First-principles data

Formula & Space group & System & Theory & Remark & Formation energy [eV] \\
\hline
Hf3As2S3 & P-62m & neutral As vacancy, 24-atom cell, from the pure elements & PBE & doubtful: it includes the strain energy of another functional's geometry & 1.53 \\
Ag3AsS3 & R3c & neutral S vacancy, 28-atom cell, from the pure elements & PBEsol & - & 1.42 \\
GeSi5 & P-3m1 & neutral Cu interstitial, 48-atom cell, Ge-rich & PBE & - & 1.57 \\
SnSi2O6 & C2/c & neutral Sn vacancy, 36-atom cell, from the pure elements & LAK & doubtful: it includes the strain energy of another functional's geometry & 13.14 \\
rhombohedral antimony & - & neutral C at an interstitial site (C$_\text{i}$), 32-atom cell, from the pure elements & PBEsol & - & 3.63 \\
NbP & I41md & neutral P vacancy, 36-atom cell, Nb-rich & SevenNet-0 (machine-learned potential) & - & 0.97 \\
In$_{3}$Te$_{4}$ & R$\bar{3}$m, No. 166 & neutral Te self-interstitial (Te$_\text{i}$), 28-atom cell, Te-rich & LDA & doubtful: it includes the strain energy of another functional's geometry & 1.66 \\
HfNbTi2O8 & P1 & neutral Nb-on-Ti antisite (site 1 of 2), 36-atom cell, from the pure elements & MACE-MPA-0 (machine-learned potential) & - & 2.29 \\
ordered In$_{0.8}$Ga$_{0.2}$As$_{0.8}$Sb$_{0.2}$ & Cm, No. 8 & neutral As-on-In antisite defect (AsIn) (site 2 of 4), 30-atom cell, from the pure elements & PBE+D3(BJ) & doubtful: it includes the strain energy of another functional's geometry & 1.68 \\
TiMoAl6 & C2/m & neutral N interstitial, 24-atom cell, from the pure elements & r²SCAN & - & 0.17 \\
SnInAg$_{6}$ & P4/mmm, No. 123 & neutral In-site vacancy (VIn), 32-atom cell, from the pure elements & PBE & - & 0.85 \\
Fe6PtNi & Fm-3m & neutral Fe-on-Pt antisite, 32-atom cell, from the pure elements & r²SCAN & doubtful: it includes the strain energy of another functional's geometry & 0.91 \\
V3CN2 & P-3m1 & neutral C vacancy, 24-atom cell, from the pure elements & PBEsol & doubtful: it includes the strain energy of another functional's geometry & 0.07 \\
AlNaSi & P4/nmm, No. 129 & neutral H at an interstitial site (H$_\text{i}$), under +0.75% of biaxial strain in the (001) plane, 24-atom cell, from the pure elements & PET-OMAD-S (machine-learned potential) & - & 0.40 \\
AlBN$_{2}$ & Cm, No. 8 & neutral N-site vacancy (VN) (site 3 of 4), under -0.5% of biaxial strain in the (001) plane (on the ordered crystal's own axes), 32-atom cell, from the pure elements & SevenNet-l3i5 (machine-learned potential) & - & 5.26 \\
Ge3N4 & P31c & neutral N vacancy (site 3 of 4), 28-atom cell, N-rich & PBEsol & - & 2.61 \\
Ga4TeSe2S & P3m1 & neutral Ga vacancy (site 3 of 4), 32-atom cell, from the pure elements & PET-OMat-S+D3(BJ) (machine-learned potential) & - & 1.20 \\
MoTe2 & P21/m & neutral He interstitial, 24-atom cell, from the pure elements & rVV10 & - & 0.64 \\
CdPb$_{5}$Te$_{6}$ & P$\bar{1}$, No. 2 & neutral Te-site vacancy (VTe) (next to 6 Pb), 24-atom cell, from the pure elements & LDA & - & 2.13 \\
Li4NF & I41/a & neutral F interstitial, 24-atom cell, from the pure elements & SevenNet-l3i5 (machine-learned potential) & - & -3.67 \\
sillimanite (Al$_{2}$SiO$_{5}$) & - & neutral He at an interstitial site (He$_\text{i}$), 32-atom cell, from the pure elements & PBEsol & - & 0.92 \\
Fe$_{2}$WB$_{3}$ & Amm2, No. 38 & neutral B-site vacancy (VB) (site 2 of 4), 36-atom cell, from the pure elements & MACE-MPA-0 (machine-learned potential) & - & 0.85 \\
sodium iodide (NaI) & Fm$\bar{3}$m, No. 225 & neutral I self-interstitial (I$_\text{i}$), 32-atom cell, Na-rich & optB86b-vdW & doubtful: it includes the strain energy of another functional's geometry & 4.90 \\
In$_{3}$Sc$_{4}$N$_{7}$ & C2/m, No. 12 & neutral In-site vacancy (VIn) (site 2 of 2), 42-atom cell, from the pure elements & optB88-vdW & doubtful: it includes the strain energy of another functional's geometry & 4.01 \\
TiNbC2 & P4/mmm & neutral C vacancy (next to 4 Nb and 2 Ti), 32-atom cell, from the pure elements & vdW-DF2 & doubtful: it includes the strain energy of another functional's geometry & 0.45 \\
AuCu3-type Pd$_{3}$Lu & - & neutral Pd-site vacancy (VPd), 32-atom cell, Lu-rich & PBEsol & - & 0.66 \\
ordered Ge$_{0.5}$Si$_{2.5}$N$_{4}$ & I$\bar{4}$, No. 82 & neutral Si-site vacancy (VSi) (site 2 of 2), 28-atom cell, from the pure elements & PBE+D3 & doubtful: it includes the strain energy of another functional's geometry & 9.64 \\
delafossite CuInO2 & R-3m & neutral O interstitial, 28-atom cell, from the pure elements & RPBE & doubtful: it includes the strain energy of another functional's geometry & 0.28 \\
ordered Sc$_{0.8}$Al$_{0.2}$N & R$\bar{3}$m, No. 166 & neutral Al-on-Sc antisite defect (AlSc) (site 1 of 2), 40-atom cell, from the pure elements & SevenNet-l3i5 (machine-learned potential) & - & 2.13 \\
ScInN2 & R-3m & neutral Sc vacancy, 28-atom cell, from the pure elements & r²SCAN & doubtful: it includes the strain energy of another functional's geometry & 9.56 \\
Ti3CN2 & P-3m1 & neutral Ti vacancy (next to 3 C and 3 N), 24-atom cell, from the pure elements & PBE & - & 5.29 \\
Ta$_{3}$W$_{2}$ & Fmmm, No. 69 & neutral O at an interstitial site (O$_\text{i}$), 35-atom cell, Ta-rich & r²SCAN & - & -3.56 \\